Q: What does DFT-r2SCAN give for hexagonal Sc2GeTe (P63/mmc, no. 194) (+3.6% uniaxial strain along [11-20], other dimensions held)?
A: The calculated E_gap is 0.0 eV.

Task: estimate the r2SCANh result for RbHgBiBrCl5 (P1).
Answer: calculated E_gap 3.9 eV